{"formula": "m-HfO2 (001) slab in vacuum (P21/c, 6 cation layers)", "case": "26 Å² surface cell, 2 H2O added to each of the top and bottom faces", "xc": "one-shot HSE06 on r²SCAN+rVV10 orbitals and geometries", "remark": "not checked against measurements; sensitive to the arrangement of H", "ionisation potential shift relative to the clean slab (measured from the bulk valence band maximum, averaged over the two faces) [eV]": -1.50}